| Crystal | Case | Functional | Remark | Result |
|---|---|---|---|---|
| HfO$_2$(001) (monoclinic, clean surface) | C atom (bonded to 3 H and C; one of 2 alike) of intact adsorbed iPrOH, adsorbed at an areal density of 0.95/nm² | r²SCAN ΔSCF on r²SCAN+rVV10 geometries | its lab check passed, but had no case like this; the surface is metastable, as it has a lower form; at best metastable, as a reacted form is lower; a bond of the surface opens | C 1s BE (vs. E$_{vac}$ of the adsorbate-free surface, one-point calibration to experiment) 290.66 eV |
| bare TiSi$_2$ (001) substrate (C54 phase) | C atom (in CF; bonded to F, and to 2 Si and 2 Ti of the surface) of reacted CF2 (split into CF (on Si and Ti) and F (on Ti)), adsorbed at an areal density of 0.64/nm² | RPBE ΔSCF on r²SCAN+rVV10 geometries | its lab check passed, but had no case like this; the thin slab distorts; the surface is metastable, as it has a lower form; other products may be lower | BE(C 1s) relative to the Fermi edge with single-line experimental calibration 284.73 eV |
| bare Ge(100) p(2×2) surface with tilted dimers | C atom (bonded to 2 F and C, and to Ge of the surface; C-F 1.37 Å, C-C 1.50 Å, C-surface Ge 2.05 Å) of intact adsorbed hexafluorobutadiene, adsorbed at an areal density of 0.78/nm² | PBEsol ΔSCF on r²SCAN+rVV10 geometries | its lab check passed, but had no case like this | C 1s BE (vs. E$_{vac}$ of the adsorbate-free surface, one-point calibration to experiment) 293.04 eV |
| fluorine-passivated anatase TiO$_2$(101), 5.2 terminal + 5.2 bridging F per nm² | C atom (bonded to H and 2 C; one of 3 alike) of intact adsorbed pyridine, adsorbed at an areal density of 0.86/nm² | PBEsol ΔSCF on r²SCAN+rVV10 geometries | its lab check passed, but had no case like this | C 1s BE (vs. E$_{vac}$ of the adsorbate-free surface, one-point calibration to experiment) 291.50 eV |
| a-SiO$_2$ with OH coverage of 4.1 nm⁻² | C atom (in a molecule with no bond to the surface; bonded to 3 H and Si; one of 2 alike) of intact adsorbed SiMe2Cl2, adsorbed at an areal density of 0.69/nm² | HSE06 ΔSCF on r²SCAN+rVV10 geometries | its lab check passed, but had no case like this; one small patch, and a learned potential made the glass; the surface is metastable, as it has a lower form | C 1s BE (vs. E$_{vac}$ of the adsorbate-free surface, one-point calibration to experiment) 289.96 eV |
| bare a-Al$_2$O$_3$ | C atom (in C4H12NSi; bonded to 3 H and N; one of 2 alike) of reacted SiMe3(NMe2) (split into C4H12NSi (on Al and O) and CH3 (on Al)), adsorbed at an areal density of 0.90/nm² | PBEsol ΔSCF on r²SCAN+rVV10 geometries | its lab check passed, but had no case like this; one small patch, and a learned potential made the glass; other products may be lower | C 1s BE (vs. E$_{vac}$ of the adsorbate-free surface, one-point calibration to experiment) 291.64 eV |
| clean (0001) surface of hexagonal La$_2$O$_3$ | C atom (in CHO2; bonded to H and 2 O) of reacted HCOOH (split into CHO2 (on La) and H (on O)), adsorbed at an areal density of 0.83/nm² | PBEsol ΔSCF on r²SCAN+rVV10 geometries | its lab check passed, but had no case like this; other products may be lower; a little less sure, as it converged slowly | C 1s BE (vs. E$_{vac}$ of the adsorbate-free surface, one-point calibration to experiment) 292.93 eV |
| Si$_{0.5}$Ge$_{0.5}$(100)-(2×1):H with one H per dimer atom | C atom (in C6H18N3Sn; bonded to 3 H and N; one of 6 alike) of the adsorbed product of the step Si-H* + Sn(NMe2)4 → Si-Sn(NMe2)3* + HNMe2, adsorbed at an areal density of 0.82/nm² | HSE06 ΔSCF on r²SCAN+rVV10 geometries | its lab check passed, but had no case like this; one random arrangement of the alloy; the product may have lower forms | C 1s BE (vs. E$_{vac}$ of the adsorbate-free surface, one-point calibration to experiment) 289.81 eV |
| clean Rh(111) surface | C atom (in C2H5; bonded to 2 H and C, and to Rh of the surface; one of 2 alike) of the adsorbed product of the step ZnEt* → Zn* + Et* (earlier: ZnEt2 dissociates at its bond to Et), adsorbed at an areal density of 1.01/nm² | RPBE ΔSCF on r²SCAN+rVV10 geometries | its lab check passed, but had no case like this; the product may have lower forms | BE(C 1s) relative to the Fermi edge with single-line experimental calibration 283.08 eV |
| hydroxyl-covered β-Ga$_2$O$_3$(010) slab with 5.8 terminal and 5.8 bridging OH per nm² of surface | C atom (in C8H26HfN4; bonded to 3 H and N; one of 8 alike) of reacted Hf(NMe2)4 (turned into C8H26HfN4 (with H2 from the slab, on O)), adsorbed at an areal density of 0.73/nm² | r²SCAN ΔSCF on r²SCAN+rVV10 geometries | its lab check passed, but had no case like this; other products may be lower | C 1s BE (vs. E$_{vac}$ of the adsorbate-free surface, one-point calibration to experiment) 290.82 eV |
| clean Al(111) surface | C atom (bonded to 3 H and N; one of 6 alike) of intact adsorbed HfCp(NMe2)3, adsorbed at an areal density of 0.91/nm² | r²SCAN ΔSCF on r²SCAN+rVV10 geometries | its lab check passed, but had no case like this; the hole is probably overscreened in this small cell; a charge-transfer final state, so the main line may lie higher | BE(C 1s) relative to the Fermi edge with single-line experimental calibration 287.19 eV |
| hydroxylated monoclinic ZrO2(-111), with 4.5 bridging OH per nm² | C atom (bonded to 3 H and C; one of 4 alike) of intact adsorbed SiH2(NEt2)2, coverage 0.75 per nm² | PBEsol ΔSCF on r²SCAN+rVV10 geometries | its lab check passed, but had no case like this; a bond of the surface opens | C 1s BE (vs. E$_{vac}$ of the adsorbate-free surface, one-point calibration to experiment) 289.59 eV |
| GaN(0001) with 75% OH and 25% H$_2$O on the top-layer Ga sites | C atom (in C6H8N, which has no bond to the surface; bonded to 2 C and N) of reacted aniline (turned into C6H8N (with H from the slab, with no bond to the surface)), adsorbed at an areal density of 0.95/nm² | PBEsol ΔSCF on r²SCAN+rVV10 geometries | its lab check passed, but had no case like this; the slab has an unscreened polarization field; the surface is metastable, as it has a lower form; the slab's own field lowers the top's lines by roughly 0.2 eV against the substrate's; other products may be lower | C 1s BE (vs. E$_{vac}$ of the adsorbate-free surface, one-point calibration to experiment) 291.24 eV |
| clean (100) facet of the cubic polymorph of TaN (distorted structure) | C atom (bonded to N and 3 C; one of 2 alike) of intact adsorbed SiH2(NHtBu)2, adsorbed at an areal density of 0.65/nm² | PBEsol ΔSCF on r²SCAN+rVV10 geometries | its lab check passed, but had no case like this; the thin slab distorts; the surface is metastable, as it has a lower form; the slab is probably too thin, so it may be 0.4 eV off; the hole is probably overscreened in this small cell | BE(C 1s) relative to the Fermi edge with single-line experimental calibration 287.53 eV |
| bare β-Si3N4(0001) | C atom (bonded to 3 H and N; one of 6 alike) of intact adsorbed HfCp(NMe2)3, coverage 0.67 per nm² | PBEsol ΔSCF on r²SCAN+rVV10 geometries | its lab check passed, but had no case like this; the surface is metastable, as it has a lower form; partly dissociated, with a bond stretched by over 18%; at best metastable, as a reacted form is lower | C 1s BE (vs. E$_{vac}$ of the adsorbate-free surface, one-point calibration to experiment) 291.15 eV |
| clean Pt(111) surface | C atom (in CO; bonded to O, and to 2 Pt of the surface) of the adsorbed product of the step CoCp(CO)2 → Co(C5H5)(CO)* + CO*, adsorbed at an areal density of 0.94/nm² | r²SCAN ΔSCF on r²SCAN+rVV10 geometries | its lab check passed, but had no case like this; not fully relaxed in its magnetic state; the product may have lower forms | BE(C 1s) relative to the Fermi edge with single-line experimental calibration 286.07 eV |
| Cu$_2$O(111) (clean surface) | C atom (in C13H17HfO; bonded to H, 2 C and Hf; one of 8 alike) of reacted Hf(MeCp)2Me(OMe) (split into C13H17HfO (on O) and CH3 (on Cu)), adsorbed at an areal density of 0.81/nm² | HSE06 ΔSCF on r²SCAN+rVV10 geometries | its lab check passed, but had no case like this; another termination may be more stable; the surface is metastable, as it has a lower form; includes a rearrangement of the slab; other products may be lower | C 1s BE (vs. E$_{vac}$ of the adsorbate-free surface, one-point calibration to experiment) 289.91 eV |
| Ir(111), with a quarter layer of O in fcc hollows (2×2) | C atom (in C7H9; bonded to H and 2 C; C-C 1.39 to 1.40 Å) of the adsorbed product of the step Ru(EtCp)2 → Ru(EtCp)* + EtCp*, coverage 0.98 per nm² | r²SCAN ΔSCF on r²SCAN+rVV10 geometries | its lab check passed, but had no case like this; the product may have lower forms | BE(C 1s) relative to the Fermi edge with single-line experimental calibration 283.75 eV |
| a-InGaZnO$_4$ with OH coverage of 6.9 nm⁻² | C atom (in C8H19N2Ta; bonded to 2 H, N and C; one of 2 alike) of the adsorbed product of the step O-H* + O-Ta(NtBu)(NEt2)2* → (O)2Ta(NtBu)(NEt2)* + HNEt2 (earlier: Ta(NtBu)(NEt2)3 binds at O-H and loses NEt2 as HNEt2), adsorbed at an areal density of 0.86/nm² | r²SCAN ΔSCF on r²SCAN+rVV10 geometries | its lab check passed, but had no case like this; one small patch, and a learned potential made the glass; the surface is metastable, as it has a lower form; the product may have lower forms | C 1s BE (vs. E$_{vac}$ of the adsorbate-free surface, one-point calibration to experiment) 289.84 eV |
| bare NiSi (010) substrate (Pnma axes, b < a, c) | C atom (bonded to H and 2 C, and to Ni of the surface) of intact adsorbed pyrrole, adsorbed at an areal density of 0.89/nm² | PBEsol ΔSCF on r²SCAN+rVV10 geometries | its lab check passed, but had no case like this; the thin slab distorts; the surface is metastable, as it has a lower form | BE(C 1s) relative to the Fermi edge with single-line experimental calibration 284.71 eV |
| Si(100)-(2×1):F with F–Si–Si–F dimers | C atom (in C9H17HfN2; bonded to H, 2 C and Hf; one of 5 alike) of reacted HfCp(NMe2)3 (split into C9H17FHfN2 (with F from the slab, with no bond to the surface) and C2H6N (on Si)), adsorbed at an areal density of 0.85/nm² | PBEsol ΔSCF on r²SCAN+rVV10 geometries | its lab check passed, but had no case like this; other products may be lower | C 1s BE (vs. E$_{vac}$ of the adsorbate-free surface, one-point calibration to experiment) 290.44 eV |
| bare Cu(111) | C atom (bonded to 3 H and Si; one of 3 alike) of intact adsorbed SiMe3(NH2), coverage 1.14 per nm² | r²SCAN ΔSCF on r²SCAN+rVV10 geometries | its lab check passed, but had no case like this; the hole is probably overscreened in this small cell | BE(C 1s) relative to the Fermi edge with single-line experimental calibration 284.33 eV |
| bare 4H-SiC(11-20) | surface C atom (bonded to 3 Si, and to Si of the adsorbate; level with the adsorbate-free surface's top heavy atom) beside reacted SiH2Cl2 (split into ClH2Si (on C and Si) and Cl (on Si)), coverage 0.93 per nm² | PBEsol ΔSCF on r²SCAN+rVV10 geometries | its lab check passed, but had no case like this; other products may be lower | C 1s BE (vs. E$_{vac}$ of the adsorbate-free surface, one-point calibration to experiment) 289.05 eV; C 1s BE shift from the substrate signal 0.94 eV |
| fully NH-covered TiN(111), with NH on the N sites that continue the bulk lattice | C atom (in C8H24N4Ta; bonded to 3 H and N; one of 8 alike) of the adsorbed product of the step N-H* + Ta(NMe2)5 → N-Ta(NMe2)4* + HNMe2, adsorbed at an areal density of 1.08/nm² | PBEsol ΔSCF on r²SCAN+rVV10 geometries | its lab check passed, but had no case like this; an idealized termination; the product may have lower forms; the hole is probably overscreened in this small cell | BE(C 1s) relative to the Fermi edge with single-line experimental calibration 286.15 eV |